First-principles data

crystal	symmetry	case	method	ionization energy [eV]
rhombohedral InSe	-	two-dimensional structure, N = 2 layers	HSE06@PBE	6.0
(110) c-Si surface	-	5.8 Å layer with hydrogen surface passivation	hybrid DFT (HSE06)	5.3
PtS2	P-3m1	sheet, 4 layers	PBE+D3(BJ)	5.3
(11-20) AlGaO3 surface	R3c	4.9 Å thick film	PBE+D4	6.7